alpha-cristobalite SiO2 (101) surface carrying 4.9 × 10¹⁴ single silanols/cm², gain peak (mostly the O-H stretch of OH bonded to Si) in the infrared difference spectrum (after less before, reacting groups only, field normal to the surface, 20 cm-1 line width) of the step O-SiMe3* + AlMe3 → O-AlMe2* + SiMe4 (earlier: SiMe3(NMe2) binds at O-H and loses NMe2 as HNMe2), 1.6 nm² cell by r2SCAN+rVV10 (remark: not checked against measurements; the product may have lower forms) => height-matched single-line IR intensity gained per simulation cell 52 km/mol